Simulation summary

Within GGA-PBE, Pb2Sr2As3Cl3 (Cm, No. 8) is found to have an energy of formation of -1.08 eV per atom.